Simulation summary

When Tl$_{2}$ZrBr$_{6}$ in R$\bar{3}$ is calculated with r²SCAN+rVV10, the calculated smallest valence-to-conduction band separation at the same k-point is 2.92 eV and the calculated energy gap including spin-orbit interaction is 2.81 eV.

When Mg2AgZn in Pmmm is calculated with DFT (r2SCAN), the reflectivity at 450 nm is 87 %, the reflectivity at 550 nm is 84 %, the reflectivity at 633 nm is 86 % and the reflectivity at 650 nm is 86 %.

We ran r²SCAN+rVV10 on Tl(H2S)(SH) in P-1 and found that its stiffness matrix element C$_{45}$ is 0.8 GPa, its stiffness matrix element C$_{46}$ is -0.6 GPa and its stiffness matrix element C$_{56}$ is 1.5 GPa.

We ran DFT (r2SCAN) on La$_{3}$Mg$_{2}$Sn$_{4}$ in C2/m and found that its average La Bader charge is 1.36 e, its average Mg Bader charge is 1.45 e and its average Sn Bader charge is -1.74 e.

When La$_{3}$PdGe$_{3}$ in C2/m is calculated with DFT (r2SCAN), the density of states at the Fermi level is 0.31 per eV per atom.

We ran DFT (r2SCAN) on YScOSe$_{2}$ in P4/nmm and found that its effective mass of holes in the a–b plane is 0.66 m₀ and its c-axis hole mass m$_{h}$,c is 11 m₀.

When TlCdCrF$_{6}$ in Imma is calculated with r²SCAN+U, the NN Cr–F separation is 1.90 Å, the NN Cd–F separation is 2.15 Å and the NN Tl–F separation is 2.93 Å.

When SrNiBi$_{2}$ in C2/m is calculated with r²SCAN+rVV10, the ρ is 8.62 g/cm3.

When LaYIn in P6$_{3}$/mmc is calculated with DFT (r2SCAN), the stiffness matrix element C$_{11}$ is 87.1 GPa, the stiffness matrix element C$_{12}$ is 46.7 GPa, the stiffness matrix element C$_{13}$ is 24.5 GPa, the stiffness matrix element C$_{33}$ is 68.9 GPa and the stiffness matrix element C$_{44}$ is 33.7 GPa.

When Ca$_{2}$Zn$_{6}$Sn$_{3}$ in P$\bar{6}$2m is calculated with DFT (r2SCAN), the density of states at the Fermi level is 0.21 per eV per atom.

When FeWO$_{4}$Cl in P4/nmm is calculated with hybrid DFT (HSE06), the calculated smallest valence-to-conduction band separation at the same k-point is 3.65 eV and the calculated energy gap including spin-orbit interaction is 3.58 eV.

We ran DFT (r2SCAN) on Co$_{5}$Si$_{2}$B in I4/mcm and found that its N_3d(E$_{F}$) of Co in states/(eV·Co atom) is 0.60, its N_3p(E$_{F}$) of Si in states/(eV·Si atom) is 0.15 and its N_2p(E$_{F}$) of B in states/(eV·B atom) is 0.14.

Measurements on In2Se3 (phase not stated) find an electronic permittivity of 9.53. When In$_{2}$Se$_{3}$ in C2/m is calculated with r²SCAN+rVV10 shifted to the HSE06 gap, the long-wavelength refractive index is 2.84, the electronic dielectric constant is 8.05, the index of refraction n for 589 nm light is 3.29, the long-wavelength refractive-index anisotropy is 0.261, the Δn at 589 nm is 0.699 and the threshold energy for direct absorption of 1 per micrometer is 1.08 eV.

We ran r²SCAN+rVV10 on Rb$_{2}$CdThSe$_{4}$ in P2/m and found that its Rb 4p electron count per atom (filled states) is 6.0, its centre of gravity of the occupied Rb 4p states with respect to the top of the valence band is -10.66 eV, its Cd 4d electron count per atom (filled states) is 10, its centre of gravity of the occupied Cd 4d states with respect to the top of the valence band is -7.73 eV, its Th 6d electron count per atom (filled states) is 2.2 and its Th 5f electron count per atom (filled states) is 0.6.

We ran DFT (r2SCAN) on Ba$_{3}$Ga$_{2}$N$_{4}$ in Pnna and found that its stiffness matrix element C$_{11}$ is 134 GPa, its stiffness matrix element C$_{12}$ is 53.5 GPa, its stiffness matrix element C$_{13}$ is 67.3 GPa, its stiffness matrix element C$_{22}$ is 169 GPa, its stiffness matrix element C$_{23}$ is 29.5 GPa and its stiffness matrix element C$_{33}$ is 120 GPa.

When C9H19B10N in P-1 is calculated with r²SCAN+rVV10, the average volume per atom is 8.6 A^3/atom.

When C14 Laves phase Mg$_{2}$Cu$_{3}$Si is calculated with DFT (r2SCAN), the 400–700 nm absorption cross section per volume of a sphere in water in the small-particle limit is 13 μm²/μm³ and the 700–1350 nm absorption cross section per volume of a sphere in water in the small-particle limit is 4.7 μm²/μm³.

We ran DFT (r2SCAN) on Sc$_{3}$Ru$_{2}$Ga$_{4}$ in C2/m and found that its average imaginary part of the interband relative permittivity (800–2500 nm) is 30.

We ran DFT (r2SCAN) on VMnRu$_{4}$Si$_{2}$ in R$\bar{3}$m and found that its density of states at the Fermi level is 0.34 per eV per atom.

We ran DFT (r2SCAN) on CsRb$_{2}$KV$_{2}$O$_{7}$ in C2/m and found that its conduction-band effective mass along b is 3.8 m₀, its electron effective mass m$_{e}$* at 3° from a is 4.4 m₀ and its electron mass 3° off the ab-plane normal is 7.1 m₀.

When Rb2NaGaSb2 in Ibam is calculated with r²SCAN+rVV10, the m$_{e}$* (DOS) is 1.8 m₀, the effective conduction band density of states (300 K) is 6e+19 cm^-3, the energy separation to the next conduction band is 0.07 eV, the hole effective mass m$_{p}$* is 0.94 m₀, the m$_{dh}$* is 2.5 m₀ and the effective density of states at the valence band edge at room temperature is 9.6e+19 cm^-3.

We ran DFT (r2SCAN) on Pt$_{3}$AgB in P$\bar{6}$m2 and found that its Drude plasma energy ħΩ_p is 6.14 eV, its √⟨v_F²⟩ is 8.17 ×10⁵ m/s, its electrical resistivity times electron MFP is 11.1 ×10⁻¹⁶ Ω m², its smallest principal plasma frequency is 5.28 eV, its ħω_p (max) is 7.57 eV and its ρλ product along the best axis is 7.42 ×10⁻¹⁶ Ω m².

When Cd2Mn(PO4)2 in P-1 is calculated with r²SCAN+U, the m$_{e}$* (DOS) is 0.28 m₀, the effective conduction band density of states (300 K) is 3.7e+18 cm^-3, the energy difference from the first conduction band to the next with the same spin is 2.29 eV, the energy offset to the CBM of the other spin channel is 0.09 eV, the hole effective mass m$_{p}$* is 7.6 m₀ and the m$_{dh}$* is 7.2 m₀.

We ran DFT (r2SCAN) on Sr2Zn7Al in P-4m2 (remark: metallic, and in good metals electrons carry most of the heat) and found that its Pugh's ratio B/G is 2.06, its P-wave velocity V$_{P}$ is 4.15 km/s, its shear-wave speed c$_{s}$ is 2.25 km/s, its average speed of sound is 2.51 km/s, its T$_{Debye}$ is 275 K and its theoretical minimum κ$_{L}$ is 0.65 W m⁻¹ K⁻¹.